Computed values

| Formula | Space group | Functional | Remark | Energy of mixing from Na2Li2ZrO4 and Na2Li2ZrS4 in the C2/m structure [meV/atom] |
|---|---|---|---|---|
| Na2Li2ZrS2O2 | C2/m | DFT-r2SCAN | doubtful: the cell and its end members may not have kept one structure | 54.42 |
| Na2Li2ZrS3O | Cm | DFT-PBEsol | doubtful: the cell and its end members may not have kept one structure | -8.063 |
| Na2Li2ZrSO3 | Cm | DFT-r2SCAN | doubtful: the cell and its end members may not have kept one structure | 30.21 |